Calculated properties

Calculations on LiScHf2O6 [R3] with vdW-DF yield a computed direct band gap of 4.628 eV. With HSE06+D3, we obtain for C$_{5}$H$_{3}$I$_{2}$N [Fmm2, orthorhombic] (+1.5% uniaxial strain along [100], other dimensions held) a computed direct band gap of 4.551 eV, a strain energy E$_{s}$ of -0.001 meV atom⁻¹ and a uniaxial stress (tension positive) of 0.163 GPa. With B3PW91, we obtain for ScBiO3 [Cc] a computed direct band gap of 4.313 eV. Calculations on LuScC$_{3}$N$_{6}$ [R3, rhombohedral] with LAK yield a computed direct band gap of 3.704 eV. With evGW0@r2SCAN, we obtain for Cs$_{2}$BaPb$_{2}$Te$_{4}$ [C2/m, monoclinic] (+1.2% shear strain between [001] and [010]) a computed direct band gap of 1.635 eV. With HSEsol, we obtain for InAl$_{5}$P$_{2}$As$_{4}$ [Cm, monoclinic] (on the lattice of InAl5P2Sb4) a computed direct band gap of 1.219 eV. Calculations on FrK$_{2}$Ag$_{3}$Sb$_{2}$ [R$\bar{3}$m, rhombohedral] with hybrid DFT (HSE06) yield a computed direct band gap of 1.736 eV. With HSE06+D3(BJ), we obtain for C2H6Br2SSe [P21/c] (at 1.5 GPa) a computed direct band gap of 3.400 eV.